[DFT (r2SCAN)] amorphous In-Zn oxide (In:Zn = 1:5), H atom (neighbours Zn at 1.67 Å (which has 3 O), In at 2.22 Å (4 O); nearest O at 2.82 and 2.96 Å) at an O vacancy holding one H (charge 0; as H on metal; the missing O was bonded to 2 In and 1 Zn; nearest metals Zn at 2.0 Å, In at 2.1 Å, In at 2.6 Å, Zn at 2.8 Å and Zn at 3.0 Å) (remark: not checked against measurements; a learned potential made the glass; it may ionize in a larger cell; this form is never the stable one in HSE06): ¹H Fermi contact hyperfine coupling = 136 MHz, smallest-magnitude eigenvalue of the ¹H hyperfine matrix = 130 MHz, principal hyperfine parameter A_ii of ¹H (second largest in magnitude) = 132 MHz, principal hyperfine parameter A_ii of ¹H (largest in magnitude) = 144 MHz
[DFT (r2SCAN)] amorphous form of InGaZnO4, H atom (neighbours In at 1.80 Å (which has 4 O), In at 2.30 Å (5 O); nearest O at 2.65 and 2.77 Å) at an O vacancy holding one H (charge 0; as H on metal; the missing O was bonded to 3 In; nearest metals In at 2.0 Å, In at 2.2 Å, In at 2.3 Å, Zn at 3.1 Å and In at 3.1 Å) (remark: not checked against measurements; a learned potential made the glass; the structure isn't a minimum in HSE06; it may ionize in a larger cell; this form is never the stable one in HSE06): ¹H Fermi contact hyperfine coupling = 78.4 MHz, smallest-magnitude eigenvalue of the ¹H hyperfine matrix = 75.7 MHz, principal hyperfine parameter A_ii of ¹H (second largest in magnitude) = 76.1 MHz, principal hyperfine parameter A_ii of ¹H (largest in magnitude) = 83.2 MHz
[DFT (r2SCAN)] amorphous Ga-Zn oxide (Ga:Zn = 1:5), H atom (neighbours Zn at 1.68 Å (which has 3 O), Zn at 1.68 Å (3 O); nearest O at 2.83 and 2.91 Å) at an O vacancy holding one H (charge 0; as H on metal; the missing O was bonded to 4 Zn; nearest metals Zn at 2.0 Å, Zn at 2.0 Å, Zn at 2.1 Å, Zn at 2.3 Å and Zn at 3.5 Å) (remark: not checked against measurements; a learned potential made the glass; it may ionize in a larger cell; this form is never the stable one in HSE06): ¹H Fermi contact hyperfine coupling = 68.6 MHz, smallest-magnitude eigenvalue of the ¹H hyperfine matrix = 64.8 MHz, principal hyperfine parameter A_ii of ¹H (second largest in magnitude) = 65.6 MHz, principal hyperfine parameter A_ii of ¹H (largest in magnitude) = 75.5 MHz
[DFT (r2SCAN)] amorphous Ga-Zn oxide (Ga:Zn = 5:1), H atom (neighbours Ga at 1.52 Å (which has 3 O); nearest O at 2.62 and 2.70 Å) at an O vacancy holding one H (charge 0; as H on metal; the missing O was bonded to 3 Ga; nearest metals Ga at 1.5 Å, Ga at 2.9 Å, Ga at 3.1 Å, Ga at 3.2 Å and Ga at 3.3 Å) (remark: not checked against measurements; a learned potential made the glass; this form is never the stable one in HSE06): ¹H Fermi contact hyperfine coupling = 1.6 MHz, smallest-magnitude eigenvalue of the ¹H hyperfine matrix = 0.4 MHz, principal hyperfine parameter A_ii of ¹H (second largest in magnitude) = 1.1 MHz, principal hyperfine parameter A_ii of ¹H (largest in magnitude) = 3.3 MHz